Simulation summary

formula & theory & result \\
\hline
Σ11(113) grain boundary in copper, modeled in a 2-fold cell with sulfur replacing the host atom at the small-volume site & PET-MAD (a learned potential) & energy of segregation per defect 0.0428 eV; GB energy 0.379 J m-2; excess free volume 0.824 angstrom \\
the insertion of SiH(SiH3) into H3Si-PH2 & ωB97M-V (Psi4, def2-TZVPD) & complex binding energy 110.51 kJ mol⁻¹; energy of the insertion transition state relative to the free reactants -23.30 kJ mol⁻¹; reaction energy E$_{rxn}$ -225.31 kJ mol⁻¹ \\
S migration along Si³⁺-O-Si⁴⁺ at the Si(001)/SiO$_2$ interface (model A, across site 28, Si-O-Si angle 167°) & PET-MAD (a learned potential) & energy change ΔE of the diffusion jump 0.435 eV; E$_{mig}$ 0.669 eV \\
O* on Pt_ML/Ru(0001) after O$_2$ exposure (300 L, T = 600 K) & kinetic Monte Carlo on PET-MAD (a learned potential) & coverage of adsorbed oxygen 0.28 ML \\
Se in a void of the film (site 1, with 7 Si as neighbours) at a contact of amorphous Ti0.50Si0.50 on Si, wide sample 9 & PET-MAD (a learned potential, unrelaxed) & impurity segregation energy from the bulk 0.925 eV \\
Sb_Ge at the a-Ti$_{0.50}$(Si,Ge)0.50/Si$_{0.5}$Ge$_{0.5}$ contact (plane 4, site 3, 2 Ge + 2 Si neighbours, sample 22) & r2SCAN (VASP, relaxed) & impurity segregation energy from the bulk -0.437 eV; n-SBH change -0.626 eV; dopant-induced volume change 7.24 Å3 \\
O$_2$ on W(110) in the presence of 3/4 ML of O adatoms & HSE06 (VASP) & energy barrier for O$_2$ dissociation 0.14 eV; O$_2$ adsorption energy (dissociative) -7.18 eV; surface work function (WF) before interaction with the incident O$_2$ 6.03 eV \\
oxygen on Pt(111) at -4% strain & r2SCAN (our DFT code, four layers) & O adsorption energy at 1/4 ML coverage -0.827 eV; differential O adsorption energy from 1/4 to 1/2 ML -0.696 eV; differential O chemisorption energy (1/2 → 1 ML) 1.80 eV; work-function change Δφ at 1/4 monolayer 0.11 eV; perpendicular O–substrate stretch at θ = 1/4 ML 506 cm-1 \\
Mo Σ11(332) GB + C (interstitial, site 1) & PET-MAD (a learned potential) & energy of segregation per defect -1.78 eV; GB energy 0.564 J m-2; excess free volume 0.347 angstrom \\
atomic oxygen on the Ti(0001) surface & r2SCAN (our DFT code) & O adsorption energy at 1/4 ML coverage -6.39 eV; work-function change Δφ at 1/4 monolayer -0.18 eV \\
single silicon diffusion step across the O–Pt–O unit, with Pt in place of Si(IV), at the SiO$_2$-on-Si(110) boundary (structural model D, around site 29, 158° and 144° Si–O–Si bridges) & PET-MAD (a learned potential) & formation energy with the atom's chemical potential taken in crystalline Si -5.04 eV; energy change ΔE of the diffusion jump 4.63 eV \\
P hopping along O-Ge(for Si⁴⁺)-O in amorphous SiO2, model D (around 1: Si-O-Si 112° and 124°) & PET-MAD (a learned potential) & formation energy with the atom's chemical potential taken in crystalline Si 2.71 eV; E$_{mig}$ 0.158 eV \\
As substituting for Ge in plane 3 (site 1, 4 Ge neighbors) at the a-Ti$_{0.50}$Ge$_{0.50}$/Ge interface, sample 2 & r2SCAN (VASP, unrelaxed) & impurity segregation energy from the bulk -0.412 eV; n-SBH change -0.516 eV \\
Ga for Si in the film (site 5, with 6 Ti and 3 Si as neighbours) at a contact of amorphous Ti0.50Si0.50 on Si, sample 2 & r2SCAN (VASP, relaxed) & impurity segregation energy from the bulk -0.352 eV; n-SBH change 0.000972 eV; dopant-induced volume change 0.517 Å3 \\
(10$\bar{1}$3) grain boundary in ruthenium where O occupies void 1 and C occupies void 3 & PET-MAD (a learned potential) & energy of segregation per defect -0.679 eV; GB energy -0.354 J m-2; excess free volume 0.648 angstrom \\
N hopping along O-Si⁴⁺-O in amorphous SiO2 with an oxygen vacancy (around 126: Si-O-Si 162° and 131°) at +1.0% strain & PET-MAD (a learned potential) & formation energy with the atom's chemical potential taken in crystalline Si 3.06 eV; energy change ΔE of the diffusion jump -0.263 eV \\
P for Si in plane 2 (site 2, with 3 Ge and 1 Si as neighbours) at a contact of amorphous Ti0.50(Si,Ge)0.50 on Si0.5Ge0.5, sample 11 & r2SCAN (VASP, relaxed, force limit: 0.01) & impurity segregation energy from the bulk -0.446 eV; n-SBH change -0.713 eV; dopant-induced volume change -0.604 Å3 \\
P substituting for Si in plane 4 (site 1, 4 Si neighbors) at the a-Ti$_{0.33}$Si$_{0.67}$/Si interface, sample 3 & PET-MAD (a learned potential, unrelaxed) & impurity segregation energy from the bulk -0.137 eV \\
Sb for Si in the film (site 1, with 2 Ti and 4 Si as neighbours) at a contact of amorphous Ti0.50Si0.50 on Si, sample 20 & PET-MAD (a learned potential, unrelaxed) & impurity segregation energy from the bulk -0.108 eV \\
4-fold supercell of the Σ11(113) copper boundary with C solutes at both interstitial position 1 and the spacious substitutional site & PET-MAD (a learned potential) & energy of segregation per defect -0.781 eV; GB energy -0.248 J m-2; excess free volume 0.420 angstrom \\
B_i in the a-Ti$_{0.50}$Ge$_{0.50}$ layer of a contact to Ge (site 1, coordination 3 Ti + 5 Ge, sample 2) & a tunnelling model on HSE06 with spin–orbit coupling & log10 of the specific contact resistance in Ω cm² -9.06 \\
Si hopping along O-Sn(for Si⁴⁺)-O at a Si(110)/SiO2 interface, model A (around 8: Si-O-Si 129° and 153°) at -0.1% strain & PET-MAD (a learned potential) & formation energy with the atom's chemical potential taken in crystalline Si 1.77 eV; energy change ΔE of the diffusion jump 1.05 eV \\
(110) twist grain boundary (Σ = 3) of Mo with a solute O atom in place of the tight-site Mo atom & LDA (SIESTA, unrelaxed, basis: double-ζ polarised) & resistance-area product 1.058 fΩ m² \\
B substituting for Si in plane 3 (site 1, 4 Si neighbors) at the a-Hf$_{0.50}$Si$_{0.50}$/Si interface, sample 3 & a tunnelling model on r2SCAN (VASP, relaxed, spin orbit: False) & log10 of the specific contact resistance in Ω cm² -9.04 \\